Calculated properties

When Zr8Au4ZnHg3 [Immm] is calculated with GGA-PBEsol, the mean bond length at the Hg site for 12-fold coordination is 3.026 angstrom.

When Ni8Zn3Hg3Ge2 [Amm2] is calculated with r²SCAN, the mean bond length at the Hg site for 12-fold coordination is 2.751 angstrom.

We ran r²SCAN on Yb3AgHg2Ge3 [Amm2] and found that its mean bond length at the Hg site for 12-fold coordination is 3.141 angstrom.